A neutral H interstitial in WN (Pm-3m) (48-atom cell, N-rich) was studied in r²SCAN+rVV10+SOC, where its defect formation enthalpy ΔHf equals 0.53 eV.